r²SCAN run on WRu₁₂(0 0 1) slab (Im3̄, No. 204), 3.6 Å slab finished: surface energy = 2.8 J/m2